Simulation summary

Calculations on tetragonal TiCuAl₄ [P4/nmm] with DFT (LDA) yield an electronic DOS in a window of about ±0.4 eV centered on the Fermi energy of 0.701 states/eV per atom.
Calculations on Sc substituting for Zr in HfZrTiN3 [P3m1] (1 in 4) with DFT-PBE yield an electronic DOS in a window of about ±0.4 eV centered on the Fermi energy of 0.346 states/eV per atom.
With DFT-PBE, we obtain for orthorhombic ScTaNb₂Re₂ [Imm2] an electronic DOS in a window of about ±0.4 eV centered on the Fermi energy of 0.545 states/eV per atom and an energy relative to the composition-weighted average of ScNb₃Re₂ and ScTa₃Re₂ in their Cm forms of 12.34 meV/atom.
With DFT-PBE, we obtain for the point defect Nᵢ⁰ in tetragonal ordered Hf₀.₅Ti₀.₅N [P4/mmm] (supercell of 32 atoms) an electronic DOS in a window of about ±0.4 eV centered on the Fermi energy of 0.364 states/eV per atom.
With DFT (LDA), we obtain for a neutral Ge-on-Si antisite (site 2 of 4) in GeSi4C4Sn [P3m1] (30-atom cell) an electronic DOS in a window of about ±0.4 eV centered on the Fermi energy of 0.137 states/eV per atom.
Calculations on MnV3Al2B4 [Cm] with DFT (LDA) yield an electronic DOS in a window of about ±0.4 eV centered on the Fermi energy of 0.704 states/eV per atom.
With DFT (LDA), we obtain for monoclinic NbZr₂TiSi₄ [Pm] an electronic DOS in a window of about ±0.4 eV centered on the Fermi energy of 0.441 states/eV per atom.
Calculations on the point defect V_Re⁰ in tetragonal ordered NaReAs₀.₅P₀.₅ [P4mm] ((001)-oriented, in-plane biaxial strain of +3%, supercell size 24 atoms) with DFT-PBE yield an electronic DOS in a window of about ±0.4 eV centered on the Fermi energy of 0.543 states/eV per atom.
With DFT-PBE, we obtain for a neutral N vacancy (site 2 of 5) in HfZr3TiN5 [R3m] (40-atom cell) an electronic DOS in a window of about ±0.4 eV centered on the Fermi energy of 0.341 states/eV per atom.
Calculations on the point defect Pt_Au in Cu3Au-type AuAg₃ (site fraction 1/8) with DFT (r2SCAN) yield an electronic DOS in a window of about ±0.4 eV centered on the Fermi energy of 0.245 states/eV per atom.
With DFT (LDA), we obtain for the point defect B_N (next to 6 Ti) in trigonal Ti₂ZrCN₂ [P3m1] (25% B doping) an electronic DOS in a window of about ±0.4 eV centered on the Fermi energy of 0.321 states/eV per atom.
With DFT-PBEsol, we obtain for orthorhombic Hf₂CSi [Imm2] an electronic DOS in a window of about ±0.4 eV centered on the Fermi energy of 0.651 states/eV per atom.
With DFT-PBE, we obtain for the point defect Bi_Te⁰ in tetragonal Bi₂O₂Te [I4/mmm] (supercell of 25 atoms) an electronic DOS in a window of about ±0.4 eV centered on the Fermi energy of 0.166 states/eV per atom.
Calculations on the point defect Mo_Ta in orthorhombic ordered Ta₀.₅Nb₀.₅P [Pmm2] (site fraction 1/8) with DFT-PBEsol yield an electronic DOS in a window of about ±0.4 eV centered on the Fermi energy of 0.216 states/eV per atom.
Calculations on the point defect Pb_Hf in rhombohedral HfZrCN [R3m] (site fraction 1/7) with r2SCAN+SOC yield an electronic DOS in a window of about ±0.4 eV centered on the Fermi energy of 0.232 states/eV per atom.
With DFT-PBE, we obtain for Ru3IrO8 [Pmmm] an electronic DOS in a window of about ±0.4 eV centered on the Fermi energy of 0.608 states/eV per atom.